Calculated properties

AuSc2 (Pnma) by DFT-PBEsol => ΔHf -0.68 eV atom⁻¹
ScHf4N4 (I4/m) by DFT-PBEsol => mass density 11.87 g/cc, energy relative to competing phases 34 meV/atom, D(EF) 0.33 per eV per atom
spinel In2ZnO4 (Fd-3m) by r²SCAN+rVV10 => magnetic moment 0.00 μ_B/atom
Ni7TaP2 (I4/mmm), (001) facet, non-spin-polarized by DFT (r2SCAN) => γ_surf 1.64 J m⁻²
Ti4ZrN6 (Cmcm) by DFT (r2SCAN) => ΔHf -1.83 eV atom⁻¹
CuCdIn4 (P4/mcc) by DFT (r2SCAN) => magnetic moment 0.00 μ_B/atom
SnCd2SiP4 (I-4), Ru atom occupying a Cd lattice site by the study of a defect in HSE06 (with r²SCAN's lattice and size correction) => depth of the defect donor level from the conduction band edge (HSE06 hybrid functional) 1.48 eV, HSE06 acceptor ionisation energy of the defect, measured from the top of the valence band 1.33 eV, deepest defect transition level measured from the nearer of the VBM and CBM (HSE06) 0.64 eV
L1₁-ordered CuPt, (01-12) facet, slab: large by RPBE => adsorption energy of atomic hydrogen at the GGA-RPBE level -0.48 eV
SnTi3 (Cmcm) by DFT (r2SCAN) => mass density 6.03 g/cc, energy relative to competing phases 5 meV/atom, atomisation energy per atom 4.67 eV atom⁻¹, D(EF) 0.71 per eV per atom [measured: SnTi3 (P63/mmc): density 6 g/cm³]
CuLa3Ge3 (Imm2) by DFT (r2SCAN) => bulk modulus K 70 GPa
Rh5Y8C12 (C2/m), (201) facet by DFT (r2SCAN) => H2 adsorption energy ΔE_ads in the molecular state from r2SCAN -0.25 eV
scheelite-type NdAsO4 by r²SCAN+rVV10 (remark: 4f moments left out) => magnetic moment 0.00 μ_B/atom
1T-CrTe2 (P-3m1) by r²SCAN+U+rVV10 => V/N 26.3 Å³/atom
Rh2ScSb (Fm-3m), (111) facet by DFT (r2SCAN) (remark: perhaps lowered by a distortion) => γ_surf 1.13 J m⁻²
ordered Mg0.75Hg0.25Te (P-43m) by hybrid DFT (HSE06) => calculated direct band gap 1.99 eV, bandgap calculated with spin–orbit coupling (SOC) 1.70 eV
InSb-IV (Cmcm), (001) facet by DFT (r2SCAN) (remark: on the second side of (001), O next to In, H to Sb) => H2O dissociation barrier relative to the adsorbed molecule at the r2SCAN level 1.35 eV, energy barrier for dissociating gaseous H2O on the surface (r²SCAN) 1.00 eV, r²SCAN co-adsorption energy of adjacent H2O fragments 0.95 eV, ETS(H2O dissociation, r²SCAN) 0.997 eV
CaGaF5 (C2/c) by hybrid DFT (HSE06) => calculated direct band gap 8.41 eV
IrGa4Al (I4/mcm), compare: elements by RPBE => GGA-RPBE atomic volume 17.56 Å³/atom, RPBE enthalpy of formation ΔHf at 0 K -0.310 eV atom⁻¹
Ni2Zr3Ge3 (Cmcm) by DFT (r2SCAN) => V/N 16.4 Å³/atom
Au2LaSi2 (I4/mmm) by DFT (r2SCAN) => ΔHf -0.69 eV atom⁻¹
AuErGe (P6_3mc) by DFT (r2SCAN) => V/N 20.3 Å³/atom
Ti2Zn2Al (I4/mmm) by DFT (r2SCAN) => shear modulus of elasticity 64 GPa, modulus of elasticity 162 GPa
SrGaAsO (P63mc) by r²SCAN, averaged at 300 K, over all directions => average hole effective mass 0.55 m₀
ZnGeO3 ilmenite by hybrid DFT (HSE06) => calculated direct band gap 4.64 eV, bandgap calculated with spin–orbit coupling (SOC) 4.45 eV, mass density 6.25 g/cc, energy relative to competing phases 37 meV/atom